DFT-PBEsol gives rhombohedral W3P2N in R32, no. 155 a density of 13.40 g/cm³, a mean distance to the nearest neighbour of 2.333 Å, a lattice constant a of 5.423 Å, a lattice constant c of 9.159 Å, a mean distance from N to its 6 nearest neighbours of 2.303 Å and a mean distance from P to its 6 nearest neighbours of 2.410 Å. DFT-HSE06 gives orthorhombic barium silver hafnium selenide (BaAg2HfSe4) in I222, no. 23 a formation energy of -1.19 eV per atom. DFT-r2SCAN gives neutral Va_As in orthorhombic Cs4Au2AsBi in Amm2, no. 38 (32-atom supercell) a largest spin moment on one atom of 0.042 μB. r2SCAN+SOC gives neutral Ge_Cu (4-fold site) in tetragonal lanthanum copper gallium germanide (La2Cu3Ga4Ge) in P-4m2, no. 115 (40-atom supercell) a density of states within about 0.4 eV of the Fermi level of 0.350 states/eV per atom. DFT-r2SCAN gives neutral Va_As (site 1 of 2) in trigonal Ga3NPAs in P3m1, no. 156 (36-atom supercell) (remark: doubtful: the moment doesn't fit the electron count, so bands are partly filled on this k-mesh) a net spin moment of the cell of 1.111 μB and a largest spin moment on one atom of 0.185 μB. r2SCAN+rVV10 gives Pd_Te (3-fold site) in beta-As2Te3 in R-3m, no. 166 (substitution level 1/21) a substitution energy of 0.21 eV. r2SCAN+D3(BJ)-ATM predicts that the (100) surface of AlZrTaO6 in P42nm (9.3 Å film) has an electron affinity of 4.38 eV. r2SCAN+rVV10 predicts that F_N in c-Zr3N4 in I-43d, no. 220 (substitution level 1/16) has a substitution energy of -0.90 eV.